Computed values

crystal  space group  method  result
InMnLuSe3  Cmcm  r²SCAN+rVV10  mean Bader charge (Lu) 1.89 e; mean Bader charge (Mn) 1.01 e; mean Bader charge (In) 0.67 e; mean Bader charge (Se) -1.19 e
AuPd2Mn  P4/mmm  DFT-r2SCAN  mean Bader charge (Mn) 1.02 e; mean Bader charge (Pd) -0.27 e; mean Bader charge (Au) -0.47 e
Ti4Pt3Cu4  Immm  DFT-r2SCAN  mean Bader charge (Ti) 1.40 e; mean Bader charge (Pt) -1.40 e; mean Bader charge (Cu) -0.35 e
GaNi9La2  Cmmm  DFT-r2SCAN  mean Bader charge (La) 1.43 e; mean Bader charge (Ni) -0.32 e; mean Bader charge (Ga) 0.05 e
VCuTl2Cl6  P-3m1  r²SCAN+U+rVV10  mean Bader charge (Tl) 0.80 e; mean Bader charge (Cu) 0.73 e; mean Bader charge (V) 1.72 e; mean Bader charge (Cl) -0.68 e
Ga5PdRu4  P4/mmm  DFT-r2SCAN  mean Bader charge (Ru) -0.59 e; mean Bader charge (Pd) -0.53 e; mean Bader charge (Ga) 0.58 e
In3MgY6  P21/m  DFT-r2SCAN  mean Bader charge (Y) 1.11 e; mean Bader charge (Mg) -0.92 e; mean Bader charge (In) -1.92 e
BiNb6Ta  Pm-3  DFT-r2SCAN  mean Bader charge (Ta) -0.24 e; mean Bader charge (Nb) 0.22 e; mean Bader charge (Bi) -1.05 e
Bi2AcRb3S6  C2/m  r²SCAN+rVV10  mean Bader charge (Rb) 0.80 e; mean Bader charge (Bi) 1.37 e; mean Bader charge (Ac) 2.06 e; mean Bader charge (S) -1.20 e
NbP2NCl12  C2/c  r²SCAN+rVV10  mean Bader charge (Nb) 2.47 e; mean Bader charge (P) 3.21 e; mean Bader charge (N) -2.12 e; mean Bader charge (Cl) -0.56 e
Ga4ZnIr3Sr2  P-4m2  DFT-r2SCAN  mean Bader charge (Sr) 1.40 e; mean Bader charge (Ir) -1.36 e; mean Bader charge (Zn) 0.06 e; mean Bader charge (Ga) 0.31 e
RhCoFe2  P4/mmm  DFT-r2SCAN  mean Bader charge (Fe) 0.46 e; mean Bader charge (Co) -0.22 e; mean Bader charge (Rh) -0.70 e
YTiGe  I4/mmm  DFT-r2SCAN  mean Bader charge (Y) 1.52 e; mean Bader charge (Ti) 0.72 e; mean Bader charge (Ge) -2.24 e
C15H8F2O  Pmn21  r²SCAN+rVV10  mean Bader charge (C) 0.13 e; mean Bader charge (H) 0.09 e; mean Bader charge (O) -1.25 e; mean Bader charge (F) -0.69 e
Ti2O(PO4)2·H2O  P21  DFT-r2SCAN  mean Bader charge (Ti) 2.42 e; mean Bader charge (H) 0.64 e; mean Bader charge (P) 3.91 e; mean Bader charge (O) -1.39 e
AuCoSc3  Fmmm  DFT-r2SCAN  mean Bader charge (Sc) 1.41 e; mean Bader charge (Co) -2.34 e; mean Bader charge (Au) -1.90 e
CrMn7O16  P2/m  r²SCAN+U  mean Bader charge (Mn) 1.99 e; mean Bader charge (Cr) 2.06 e; mean Bader charge (O) -1.00 e
ScRh2Sb  I4/mmm  DFT-r2SCAN  mean Bader charge (Sc) 1.55 e; mean Bader charge (Rh) -0.80 e; mean Bader charge (Sb) 0.05 e
ThNa2GeSe4  P2/m  r²SCAN+rVV10  mean Bader charge (Na) 0.86 e; mean Bader charge (Th) 2.21 e; mean Bader charge (Ge) 0.78 e; mean Bader charge (Se) -1.18 e
Ca2BaO3  P-3m1  DFT-r2SCAN  mean Bader charge (Ba) 1.45 e; mean Bader charge (Ca) 1.54 e; mean Bader charge (O) -1.51 e
NiCu2YSr2O7  Ima2  r²SCAN+U  mean Bader charge (Sr) 1.61 e; mean Bader charge (Y) 2.24 e; mean Bader charge (Cu) 1.11 e; mean Bader charge (Ni) 1.41 e; mean Bader charge (O) -1.30 e
VTa3Ba4O12  Im-3m  r²SCAN+U  mean Bader charge (Ba) 1.57 e; mean Bader charge (Ta) 2.80 e; mean Bader charge (V) 1.66 e; mean Bader charge (O) -1.36 e
CdLaCsPo3  Cmcm  r²SCAN+rVV10  mean Bader charge (Cs) 0.76 e; mean Bader charge (La) 1.68 e; mean Bader charge (Cd) 0.36 e; mean Bader charge (Po) -0.94 e
Zn2Ti4CN  P-3m1  DFT-r2SCAN  mean Bader charge (Ti) 1.46 e; mean Bader charge (Zn) -0.92 e; mean Bader charge (C) -2.07 e; mean Bader charge (N) -1.93 e
Ba6Ga5  Immm  DFT-r2SCAN  mean Bader charge (Ba) 1.07 e; mean Bader charge (Ga) -1.28 e
MgAg6Au  P4/mmm  DFT-r2SCAN  mean Bader charge (Mg) 1.57 e; mean Bader charge (Ag) -0.20 e; mean Bader charge (Au) -0.39 e
IrRhMgSi  F-43m  DFT-r2SCAN  mean Bader charge (Mg) 1.63 e; mean Bader charge (Rh) -0.85 e; mean Bader charge (Ir) -1.54 e; mean Bader charge (Si) 0.77 e
Ga9Ni4Sc11  Cmmm  DFT-r2SCAN  mean Bader charge (Sc) 1.44 e; mean Bader charge (Ni) -1.36 e; mean Bader charge (Ga) -1.15 e
P4ON6  Pc  DFT-r2SCAN  mean Bader charge (P) 3.72 e; mean Bader charge (O) -1.62 e; mean Bader charge (N) -2.21 e
C12H11Cl3N3Ru  P-1  r²SCAN+rVV10  mean Bader charge (Ru) 1.41 e; mean Bader charge (C) 0.25 e; mean Bader charge (N) -1.30 e; mean Bader charge (H) 0.11 e; mean Bader charge (Cl) -0.57 e
LiTlNpSe3  Cmcm  r²SCAN+rVV10  mean Bader charge (Li) 0.87 e; mean Bader charge (Tl) 0.61 e; mean Bader charge (Np) 1.89 e; mean Bader charge (Se) -1.12 e
PbTl3Br5  P41  r²SCAN+rVV10  mean Bader charge (Tl) 0.68 e; mean Bader charge (Pb) 1.20 e; mean Bader charge (Br) -0.65 e